First-principles data

## Ba2SnTiO6 (Amm2), neutral Ba vacancy, 30-atom cell, from the pure elements
DFT (r2SCAN) results
remark: doubtful: it includes the strain energy of another functional's geometry
ΔEf: 10.09 eV

## ordered WS0.5Se1.5 (No. 156), neutral Se monovacancy (site 3 of 3), 24 atoms per supercell, pure elements as reference
PET-OMat-S (machine-learned potential) results
remark: doubtful: it includes the strain energy of another functional's geometry
ΔEf: 2.69 eV

## ordered W0.5Mo0.5GeSi (No. 65), neutral Ge monovacancy, 36 atoms per supercell, pure elements as reference
PET-MAD-S 1.6 (machine-learned potential) results
ΔEf: 0.93 eV

## CNa2O3 (No. 2), neutral O monovacancy (site 1 of 2), 36 atoms per supercell, pure elements as reference
r2SCAN+D3(BJ) results
remark: doubtful: it includes the strain energy of another functional's geometry
ΔEf: 4.93 eV

## zinc-blende GaP, neutral Ga monovacancy, supercell of 32 atoms, under phosphorus-rich conditions
DFT (r2SCAN) results
remark: doubtful: it includes the strain energy of another functional's geometry
ΔEf: 3.87 eV

## ordered Hg0.25Zn0.75Te (No. 156), neutral Te-on-Zn antisite defect (site 1 of 3), 32 atoms per supercell, pure elements as reference
PET-OMat-S (machine-learned potential) results
ΔEf: 2.42 eV

## rock-salt LuS, neutral Lu monovacancy, supercell of 32 atoms, under lutetium-rich conditions
SevenNet-l3i5 (machine-learned potential) results
ΔEf: 0.64 eV

## MoWSe4 (P-6m2), neutral Se vacancy (next to 3 Mo), 24-atom cell, from the pure elements
PET-OMat-S+D3(BJ) (machine-learned potential) results
ΔEf: 3.31 eV

## AuBe5-type Cu5Zr, neutral Cu monovacancy (16-fold site), supercell of 24 atoms, under zirconium-rich conditions
DFT (PBEsol) results
ΔEf: 1.76 eV

## ordered Ge0.1875Si0.8125 (No. 8), neutral H interstitial defect, supercell of 32 atoms, under silicon-rich conditions
SevenNet-0 (machine-learned potential) results
ΔEf: 0.86 eV

## ordered GeS0.5Te0.5 (No. 6), neutral Te monovacancy, 32 atoms per supercell, pure elements as reference
DFT (LDA) results
ΔEf: 1.66 eV

## ordered W0.25Mo0.75GeSi (No. 99), neutral Ge monovacancy (next to 5 Ge, 4 Mo and 1 W), 24 atoms per supercell, pure elements as reference
DFT (PBE) results
ΔEf: 1.56 eV

## beta-Ge3N4, neutral Ge monovacancy, supercell of 28 atoms, under nitrogen-rich conditions
DFT (PBEsol) results
ΔEf: 9.08 eV

## KBiF6 (Ia-3), neutral Bi vacancy, 32-atom cell, from the pure elements
PBE+D3(BJ) results
remark: doubtful: it includes the strain energy of another functional's geometry
ΔEf: 14.40 eV

## ordered Sn0.25Si0.75 (No. 160), neutral Si monovacancy (next to 3 Si and 1 Sn), supercell of 28 atoms, under tin-rich conditions
DFT (PBEsol) results
ΔEf: 1.72 eV

## ordered Si0.5Ge0.5 (No. 8), neutral Si monovacancy (site 1 of 6), supercell of 36 atoms, under silicon-rich conditions
optB86b-vdW results
remark: doubtful: it includes the strain energy of another functional's geometry
ΔEf: 2.88 eV

## AuBe5-type ZrNi5 (F-43m), neutral Ni-on-Zr antisite, 24-atom cell, Zr-rich
r2SCAN+rVV10 results
remark: doubtful: it includes the strain energy of another functional's geometry
ΔEf: 4.44 eV

## As7Sb (No. 6), neutral Sb-on-As antisite defect (site 5 of 7), supercell of 64 atoms, under antimony-rich conditions
PET-OMat-S (machine-learned potential) results
remark: doubtful: it includes the strain energy of another functional's geometry
ΔEf: 0.38 eV

## ordered In0.5Al0.5N (No. 156), neutral In monovacancy (site 3 of 3), 36 atoms per supercell, pure elements as reference
DFT (PBE) results
ΔEf: 5.47 eV

## rhombohedral AgBiSe2, neutral Bi monovacancy, 28 atoms per supercell, pure elements as reference
DFT (PBEsol) results
ΔEf: 1.47 eV

## ordered Zr0.4Ti0.6N (No. 166), neutral Ti monovacancy (site 1 of 2), 40 atoms per supercell, pure elements as reference
DFT (PBEsol) results
ΔEf: 4.09 eV

## TaWN2 (Pmm2), neutral Ta vacancy (site 1 of 2), 24-atom cell, from the pure elements
MACE-MPA-0 (machine-learned potential) results
ΔEf: 1.48 eV

## ordered Ta0.5Nb0.5S1.5Se0.5 (No. 156), neutral Se monovacancy, 24 atoms per supercell, pure elements as reference
rev-vdW-DF2 results
ΔEf: 2.08 eV

## rock-salt LiCl (Fm-3m), neutral Li vacancy, 32-atom cell, Li-rich
DFT (PBEsol) results
ΔEf: 4.84 eV

## ordered YTa0.5Nb0.5O4 (No. 5), neutral O monovacancy (site 1 of 4), 24 atoms per supercell, pure elements as reference
DFT (PBEsol) results
ΔEf: 5.98 eV

## ordered Ga1.5Al0.5O3 (No. 146), neutral O monovacancy (site 2 of 2), 40 atoms per supercell, pure elements as reference
DFT (r2SCAN) results
ΔEf: 5.71 eV

## ordered Ta1.5Nb0.5O5 (No. 6), neutral O monovacancy (site 8 of 10), 28 atoms per supercell, pure elements as reference
DFT (PBE) results
remark: doubtful: it includes the strain energy of another functional's geometry
ΔEf: 5.85 eV

## ordered HfSn0.5Si0.5O4 (No. 119), neutral Hf-on-Sn antisite defect, 48 atoms per supercell, pure elements as reference
revTPSS results
remark: doubtful: it includes the strain energy of another functional's geometry
ΔEf: -4.93 eV

## diamond cubic Si (No. 227), neutral Si vacancy, 32 atoms per supercell, pure elements as reference
DFT (PBEsol) results
ΔEf: 3.71 eV
experiment: Si (Fd-3m): vacancy formation energy = 3.6 eV (error 0.2 eV)

## AlB2-type MnB2 (P6/mmm), neutral Mn vacancy, 24-atom cell, B-rich
MACE-MPA-0 (machine-learned potential) results
ΔEf: 0.67 eV

## rock-salt BaS (Fm-3m), neutral Li interstitial, 32-atom cell, Ba-rich
PET-OMat-S (machine-learned potential) results
ΔEf: 0.27 eV

## ordered Zn0.5Cd0.5TiO3 (No. 146), neutral Zn monovacancy, 40 atoms per supercell, pure elements as reference
r2SCAN+D3(BJ)-ATM results
remark: doubtful: it includes the strain energy of another functional's geometry
ΔEf: 6.54 eV